{"compound": "HfTiTl4Al6", "space_group": "Amm2, orthorhombic", "method": "DFT-r2SCAN", "volume [Å3/atom]": 21}
{"compound": "Ga6AlN6As", "space_group": "R3m, rhombohedral", "system": "P = 2 GPa", "method": "GFN1-xTB (tight binding)", "volume [Å3/atom]": 14}
{"compound": "Nb2MoAl7Co", "space_group": "Cm, monoclinic", "method": "DFT-PBEsol", "volume [Å3/atom]": 15}
{"compound": "In2Ga3Al2As7", "space_group": "R3m", "method": "PET-OMat-S (machine-learned potential)", "volume [Å3/atom]": 25}